First-principles data

HSE06 predicts that an O vacancy near the interface of amorphous Al2O3 on amorphous SiO2 (0.5 Å into the amorphous Al2O3 from interface 2, at a site bonded to 3 Al) (remark: one site in one model; includes a wider rearrangement of the stack; not converged with the cell's size; a lower structure may be missing; this method missed its lab check) has an E_t − E_v (+2/0), a-Al2O3 of 3.42 eV, a conduction band minimum of amorphous Al2O3 minus the (+2/0) charge transition level of 2.02 eV, an E_t − E_v (+2/0), a-SiO2 of 3.90 eV and a conduction band minimum of amorphous SiO2 minus the (+2/0) charge transition level of 3.57 eV.